[r²SCAN] CdBeO2 (I-42d): crystallographic density D_x = 6.15 g/cc, energy relative to competing phases = 108 meV/atom, E_coh = 4.65 eV atom⁻¹
[r²SCAN, without spin-orbit coupling, over all directions] β-Mo₂ZrO₈: average electron effective mass = 1.96 m₀
[r²SCAN] Ti₃SiN₂ (P6₃/mmc): median-to-maximum ratio of the plasma frequencies along the three principal axes = 1, total solar absorptance of a smooth, flat surface = 35 %, T_vis (daylight, 200 nm thick film) = 0.00 %, quasi-static Q_LSPR (−ε_1/ε_2) at 555 nm = 0.48, R at 555 nm = 62 %, ΔR between polarizations at 555 nm = 3 points
[r²SCAN] Bi₅O₁₀N (P2₁/c): bulk elastic modulus = 35 GPa